DFT results

Task: estimate the PBEsol result for the band of the antisymmetric deformation of CH3 bonded to Hf (mixed with the bend of CH bonded to two C and Hf; 2 modes per cell) at the reacting site after the step O-H* + Hf(MeCp)2Me(OMe) → O-Hf(MeCp)Me(OMe)* + MeCpH on α-cristobalite SiO2(101) with 4.9 single silanols per nm² (1.6 nm² cell) (remark: not checked against measurements; the product may have lower forms).
Answer: IIR per cell (E ⊥ surface) 1.8 km/mol